First-principles data

We ran RPBE on rescaled r2SCAN geometries on an unsupported (0001) film with a thickness of 0.39 nm, made of hexagonal IrAl$_3$ in P6$_3$/mmc (conduction along [11$\bar{2}$0] at 300 K, slab of 3 atomic layers cleaved to leave Al 1.32 Å above the underlying Al/Ir plane on each face) (remark: not checked against measurements; very sensitive to the Fermi level; run without spin, though it may be magnetic) and found that its conductance per unit width in the ballistic limit (Fermi energy shifted by -0.2 eV) is 2.32 G₀/nm, its conductance per unit width in the ballistic limit (Fermi energy shifted by -0.1 eV) is 2.43 G₀/nm, its conductance per unit width in the ballistic limit (Fermi energy shifted by +0.1 eV) is 5.46 G₀/nm and its conductance per unit width in the ballistic limit (Fermi energy shifted by +0.2 eV) is 4.38 G₀/nm. When a free-standing 1.83 nm thick (112) film of Pt2Si in I4/mmm (9 atomic layers, 300 K, current along [1-10]) is calculated with r²SCAN (remark: not checked against measurements), the conductance per unit width in the ballistic limit (Fermi energy shifted by -0.2 eV) is 7.87 G₀/nm, the conductance per unit width in the ballistic limit (Fermi energy shifted by -0.1 eV) is 7.91 G₀/nm, the conductance per unit width in the ballistic limit (Fermi energy shifted by +0.1 eV) is 8.87 G₀/nm and the conductance per unit width in the ballistic limit (Fermi energy shifted by +0.2 eV) is 9.25 G₀/nm. When an unsupported (10$\bar{1}$1) film with a thickness of 0.42 nm, made of hexagonal Re in P6$_3$/mmc (4 atomic layers thick, both Re surface layers 0.35 Å above the subsurface layer as cut, current in the [1$\bar{2}$10] direction at 300 K) is calculated with PBEsol on rescaled r2SCAN geometries (remark: not checked against measurements), the ballistic conductance per unit width G/W is 7.92 G₀/nm, the ballistic conductance normalised to cross-sectional area is 1.46 ×10¹⁵ S/m², the ballistic G/A as a fraction of the bulk value is 1.26 and the σ/σ$_{bulk}$ in the constant relaxation time approximation with τ = τ$_{bulk}$ is 0.876. We ran PBEsol + non-self-consistent spin-orbit coupling on rescaled r2SCAN geometries on a free-standing 1.1 nm thick (0001) film of NbSi2 in P6222 (5 atomic layers, 300 K, current along [11-20]) (remark: not checked against measurements) and found that its conductance per unit width in the ballistic limit (Fermi energy shifted by -0.2 eV) is 7.30 G₀/nm, its conductance per unit width in the ballistic limit (Fermi energy shifted by -0.1 eV) is 7.58 G₀/nm, its conductance per unit width in the ballistic limit (Fermi energy shifted by +0.1 eV) is 6.89 G₀/nm and its conductance per unit width in the ballistic limit (Fermi energy shifted by +0.2 eV) is 6.82 G₀/nm. We ran PBEsol + non-self-consistent spin-orbit coupling on rescaled r2SCAN geometries on an unsupported (100) film with a thickness of 1.42 nm, made of cubic AlMo$_3$ in Pm$\bar{3}$n (11 atomic planes, top and bottom surfaces both Al/Mo-terminated, 300 K, in-plane transport along the more conductive <100> direction) (remark: not checked against measurements) and found that its ballistic conductance per unit width G/W is 9.49 G₀/nm, its ballistic conductance normalised to cross-sectional area is 0.520 ×10¹⁵ S/m², its ballistic G/A as a fraction of the bulk value is 0.939 and its σ/σ$_{bulk}$ in the constant relaxation time approximation with τ = τ$_{bulk}$ is 0.699. We ran RPBE on rescaled r2SCAN geometries on an unsupported (101) film with a thickness of 1.19 nm, made of tetragonal MoSi$_2$ in I4/mmm (12 atomic planes, both sides ending in Si 0.99 Å above the adjacent Mo plane as cut, ordered O overlayer adsorbed on the upper side at 7.4 atoms nm⁻², current in the [010] direction at 300 K) (remark: not checked against measurements) and found that its ballistic conductance per unit width G/W is 6.94 G₀/nm, its ballistic conductance normalised to cross-sectional area is 0.449 ×10¹⁵ S/m², its ballistic G/A as a fraction of the bulk value is 4.03, its σ/σ$_{bulk}$ in the constant relaxation time approximation with τ = τ$_{bulk}$ is 2.23 and its ballistic conductance relative to the clean film along the same crystal direction is 0.925. When an unsupported (100) film with a thickness of 1.34 nm, made of cubic TaC in Fm$\bar{3}$m (6-layer slab at 300 K, current in the [001] direction) is calculated with PBEsol on rescaled r2SCAN geometries (remark: not checked against measurements), the conductance per unit width in the ballistic limit (Fermi energy shifted by -0.2 eV) is 14.5 G₀/nm, the conductance per unit width in the ballistic limit (Fermi energy shifted by -0.1 eV) is 14.8 G₀/nm, the conductance per unit width in the ballistic limit (Fermi energy shifted by +0.1 eV) is 15.3 G₀/nm and the conductance per unit width in the ballistic limit (Fermi energy shifted by +0.2 eV) is 16.4 G₀/nm. When an unsupported (110) film with a thickness of 1.1 nm, made of cubic Ni in Fm$\bar{3}$m (9-layer slab at 300 K, current in the [1$\bar{1}$0] direction) is calculated with r2SCAN on rescaled PBEsol geometries (remark: not checked against measurements), the conductance per unit width in the ballistic limit (Fermi energy shifted by -0.2 eV) is 21.6 G₀/nm, the conductance per unit width in the ballistic limit (Fermi energy shifted by -0.1 eV) is 22.2 G₀/nm, the conductance per unit width in the ballistic limit (Fermi energy shifted by +0.1 eV) is 22.0 G₀/nm and the conductance per unit width in the ballistic limit (Fermi energy shifted by +0.2 eV) is 22.3 G₀/nm. When an unsupported (01$\bar{1}$1) film with a thickness of 1.87 nm, made of trigonal Ta$_2$N in P$\bar{3}$m1 (slab of 24 atomic planes cleaved to leave Ta 0.18 Å above the underlying N plane on each face, conduction along [11$\bar{2}$$\bar{3}$] at 300 K) is calculated with r²SCAN (remark: not checked against measurements), the conductance per unit width in the ballistic limit (Fermi energy shifted by -0.2 eV) is 11.3 G₀/nm, the conductance per unit width in the ballistic limit (Fermi energy shifted by -0.1 eV) is 12.7 G₀/nm, the conductance per unit width in the ballistic limit (Fermi energy shifted by +0.1 eV) is 15.2 G₀/nm and the conductance per unit width in the ballistic limit (Fermi energy shifted by +0.2 eV) is 16.2 G₀/nm. When an unsupported (100) film with a thickness of 1.24 nm, made of cubic AlNb$_3$ in Pm$\bar{3}$n (9 atomic layers thick, two Al/Nb-terminated surfaces, T = 300 K, current parallel to the more resistive in-plane <100> axis) is calculated with PBEsol + non-self-consistent spin-orbit coupling on rescaled r2SCAN geometries (remark: not checked against measurements; functionals differ widely on its moments), the conductance per unit width in the ballistic limit (Fermi energy shifted by -0.2 eV) is 8.57 G₀/nm, the conductance per unit width in the ballistic limit (Fermi energy shifted by -0.1 eV) is 8.60 G₀/nm, the conductance per unit width in the ballistic limit (Fermi energy shifted by +0.1 eV) is 7.12 G₀/nm and the conductance per unit width in the ballistic limit (Fermi energy shifted by +0.2 eV) is 8.63 G₀/nm. When an unsupported (110) film with a thickness of 0.48 nm, made of cubic AlSc in Pm$\bar{3}$m (2-layer slab at 300 K, current in the [001] direction) is calculated with r²SCAN (remark: not checked against measurements), the ballistic conductance per unit width G/W is 3.67 G₀/nm, the ballistic conductance normalised to cross-sectional area is 0.596 ×10¹⁵ S/m², the ballistic G/A as a fraction of the bulk value is 1.57 and the σ/σ$_{bulk}$ in the constant relaxation time approximation with τ = τ$_{bulk}$ is 1.48. We ran PBEsol + non-self-consistent spin-orbit coupling on rescaled r2SCAN geometries on an unsupported (010) film with a thickness of 1.38 nm, made of orthorhombic PdSi in Pnma (8-layer slab at 300 K, current in the [100] direction) (remark: not checked against measurements) and found that its conductance per unit width in the ballistic limit (Fermi energy shifted by -0.2 eV) is 7.67 G₀/nm, its conductance per unit width in the ballistic limit (Fermi energy shifted by -0.1 eV) is 8.36 G₀/nm, its conductance per unit width in the ballistic limit (Fermi energy shifted by +0.1 eV) is 8.45 G₀/nm and its conductance per unit width in the ballistic limit (Fermi energy shifted by +0.2 eV) is 9.27 G₀/nm.